Calculated properties

crystal; symmetry; system; theory; remark; result
La₃Ba₂Si₇; No. 63; -; r2SCAN meta-GGA; -; net moment 0.00 μB/atom
Ag2PS3; P21/c; -; HSE06 hybrid DFT; -; calculated least direct gap 2.87 eV
K2Te3; Pnma; (011) surface; r2SCAN+rVV10; -; ionization energy 3.89 eV
(102)-oriented HgRhLu₂ surface; No. 123; -; r2SCAN meta-GGA; -; surface energy 1.16 J/m2
CdMg₂Se₃; No. 9; point defect Vac_{Se}×; r2SCAN meta-GGA; -; change of the net moment by a vacancy 0.00 μB
Pb₂CsI₅; No. 140; -; r2SCAN+rVV10; -; energy of formation -1.01 eV/atom
Sn₁₆Zn₁₅PtSb₃₂; No. 81; -; HSEsol; -; energy of formation -0.09 eV/atom
BiGeTe₃; No. 148; -; r2SCAN+D4; -; volume 34.4 Å³/atom
(110)-oriented wurtzite-derived MgGeN₂ surface; -; -; DFT (PBEsol); may be polar; surface energy 1.98 J/m2
RhNaSe₂; No. 164; -; r2SCAN+rVV10; -; "shear modulus 35 GPa; Young's modulus 89 GPa"
La₈Ge₃SbTe₄; No. 166; -; r2SCAN+rVV10; -; "density 6.17 g/cm³; energy above competing phases -1 meV/atom; cohesive energy 5.24 eV/atom; states at Fermi level 0.20 per eV per atom"
(110)-oriented half-Heusler PdScSb surface; No. 216; -; r2SCAN meta-GGA; -; surface energy 1.32 J/m2
Y4OSe3; I4/mmm; -; r2SCAN meta-GGA; -; bulk modulus 85 GPa
Pt₂Te; No. 194; point defect Siᵢ; r2SCAN meta-GGA; -; "binding energy of one added Si atom 0.75 eV; volume that one added Si atom takes up 17.0 Å³; change of the cell's net moment with one Si atom added 0.00 μB"
(112̄0)-oriented Ga₂Co₃Mn₃ surface; No. 160; -; r2SCAN meta-GGA; on (11−20); barrier to splitting gaseous H2O in r2SCAN 0.00 eV
(0001)-oriented Al₂SrSb₂O₇ surface; No. 148; -; r2SCAN+rVV10; -; "semilocal ionisation energy 5.20 eV; semilocal electron affinity 1.48 eV"